Calculations on NH overlayer on Mo(321) (slab area 1.11 × 10⁻¹⁴ cm² per cell) with rev-vdW-DF2 yield a work function Φ at 7.2 nm⁻² of 3.17 eV, an average Bader charge per adsorbate at a coverage of 7.2 nm⁻² of -0.95 e, a work function Φ at 9.0 nm⁻² of 3.04 eV, an average Bader charge per adsorbate at a coverage of 9.0 nm⁻² of -0.94 e, a work function Φ at 10.8 nm⁻² of 2.74 eV and an average Bader charge per adsorbate at a coverage of 10.8 nm⁻² of -0.93 e.
Calculations on an inhibitor layer of benzoic acid (bound by PhCOOH → C7H5O2* + ½ H2) on clean W(110) (0.7 molecules per nm² in a 1.48 nm² surface cell) with r2SCAN+rVV10 yield a work function φ of 4.52 eV.
Calculations on an adsorbed layer of CH3O on Si-terminated Mo3Si(110) (slab area 1.35 × 10⁻¹⁴ cm² per cell) with rev-vdW-DF2 (remark: the surface itself rearranges; at best metastable in rev-vdW-DF2; may be far too high, as forms that rebuild the surface were set aside) yield a work function Φ at 13.3 nm⁻² of 2.51 eV, an average Bader charge per adsorbate at a coverage of 13.3 nm⁻² of -0.80 e, a work function Φ at 14.0 nm⁻² of 2.39 eV and an average Bader charge per adsorbate at a coverage of 14.0 nm⁻² of -0.80 e.
With rev-vdW-DF2, we obtain for Al(CH3) overlayer on Cu(111) (slab area 0.9 × 10⁻¹⁴ cm² per cell) a work function Φ at 7.8 nm⁻² of 4.27 eV, an average Bader charge per adsorbate at a coverage of 7.8 nm⁻² of 0.93 e, a work function Φ at 8.9 nm⁻² of 4.29 eV, an average Bader charge per adsorbate at a coverage of 8.9 nm⁻² of 0.80 e, a work function Φ at 10.0 nm⁻² of 4.41 eV and an average Bader charge per adsorbate at a coverage of 10.0 nm⁻² of 0.73 e.